First-principles data

GaP/GaAs heterojunction, coherently strained to (001)-oriented GaAs0.875P0.125 by HSE06+SOC => electron barrier from the first layer into the second -0.00523 eV, hole barrier from the first layer into the second -0.340 eV, calculated first layer's gap 1.68 eV, calculated second layer's gap 1.34 eV
GaSb/In0.625Al0.375As0.5625Sb0.4375 heterojunction, coherently strained to (001)-oriented GaSb by HSE06+SOC => electron barrier from the first layer into the second -0.249 eV, hole barrier from the first layer into the second 0.425 eV, calculated first layer's gap 0.589 eV, calculated second layer's gap 0.764 eV
MgS/MgSe heterojunction, coherently strained to (001)-oriented MgS0.5Se0.5 by HSE06+SOC => electron barrier from the first layer into the second -0.129 eV, hole barrier from the first layer into the second -0.692 eV, calculated first layer's gap 4.36 eV, calculated second layer's gap 3.54 eV
InAs/In0.625Al0.1875Ga0.1875As0.5Sb0.5 heterojunction, coherently strained to (001)-oriented InAs by HSE06+SOC => electron barrier from the first layer into the second 0.567 eV, hole barrier from the first layer into the second -0.315 eV, calculated first layer's gap 0.300 eV, calculated second layer's gap 0.552 eV
AlAs/InAlAs (In fraction 0.5625) heterojunction, coherently strained to (001)-oriented GaAs0.5625Sb0.4375 by HSE06+SOC => electron barrier from the first layer into the second -0.171 eV, hole barrier from the first layer into the second -0.215 eV, calculated first layer's gap 1.69 eV, calculated second layer's gap 1.31 eV
Si/Si0.96875Ge0.03125 on Si(110) by HSE06+SOC => electron barrier from the first layer into the second 0.00698 eV, hole barrier from the first layer into the second -0.0349 eV, calculated first layer's gap 1.12 eV, calculated second layer's gap 1.09 eV
InP/Hg0.0625Mg0.9375S0.6875Te0.3125 heterojunction, coherently strained to (110)-oriented InP by HSE06+SOC (remark: this method failed a lab check: barrier for electrons) => electron barrier from the first layer into the second 0.568 eV
In0.5625Ga0.4375As/In0.9375Ga0.0625As0.5P0.5 on InP(001) by HSE06+SOC => electron barrier from the first layer into the second 0.0965 eV, hole barrier from the first layer into the second 0.157 eV, calculated first layer's gap 0.601 eV, calculated second layer's gap 0.854 eV
GaN/In0.1875Al0.0625Ga0.75N heterojunction, coherently strained to (10−10)-oriented GaN by HSE06+SOC => electron barrier from the first layer into the second -0.389 eV, calculated first layer's gap 3.22 eV, calculated second layer's gap 2.71 eV
AlAs/In0.125Al0.625Ga0.25As heterojunction, coherently strained to (110)-oriented In0.375Al0.625As by HSE06+SOC => electron barrier from the first layer into the second -0.0566 eV, hole barrier from the first layer into the second -0.183 eV, calculated first layer's gap 1.86 eV, calculated second layer's gap 1.62 eV
BiScO3/Sr0.5Ca0.5Zr0.25Sn0.75O3 on KTaO3(001) by a dielectric-dependent hybrid+SOC (remark: this method failed a lab check: barrier for electrons) => electron barrier from the first layer into the second 0.551 eV
Al0.1875Ga0.8125As0.5Sb0.5/AlAs0.5Sb0.5 on InP(001) by HSE06+SOC => electron barrier from the first layer into the second 0.204 eV, hole barrier from the first layer into the second 0.369 eV, calculated first layer's gap 0.993 eV, calculated second layer's gap 1.57 eV
Ge/SiGe (Ge fraction 0.46875) heterojunction, coherently strained to (001)-oriented Si0.25Ge0.75 by HSE06+SOC => electron barrier from the first layer into the second -0.327 eV, hole barrier from the first layer into the second 0.430 eV, calculated first layer's gap 0.704 eV, calculated second layer's gap 0.807 eV
ZnCdSe (Zn fraction 0.5625)/InGaAs (In fraction 0.5) heterojunction, coherently strained to (110)-oriented InP by HSE06+SOC (remark: this method failed a lab check: barrier for electrons) => electron barrier from the first layer into the second -0.221 eV
Mg0.375Cd0.125Zn0.5O/Cd0.125Zn0.875O on GaN(10−10) by HSE06+SOC => electron barrier from the first layer into the second -0.458 eV, calculated first layer's gap 3.00 eV, calculated second layer's gap 2.13 eV
MgS/MgSTe (Te fraction 0.125) heterojunction, coherently strained to (001)-oriented MgS by HSE06+SOC => electron barrier from the first layer into the second -0.0732 eV, hole barrier from the first layer into the second -1.07 eV, calculated first layer's gap 4.54 eV, calculated second layer's gap 3.40 eV